Calculated properties

α-cristobalite SiO$_{2}$(101) slab bearing 4.9 single silanols (≡Si-OH) per square nanometer of surface, band of the C-C stretch of CH3 bonded to C (one mode per cell) at the reacting site after the step Hf-O-H* + ZnEt2 → Hf-O-ZnEt* + C2H6 (earlier: HfCl4 binds at O-H and loses Cl as HCl, then H2O replaces the grafted group's Cl with OH, releasing HCl (three times)), 1.6 nm² cell; rev-vdW-DF2 (remark: such values missed their lab check in r2SCAN+rVV10; the product may have lower forms); harmonic wavenumber 998 cm-1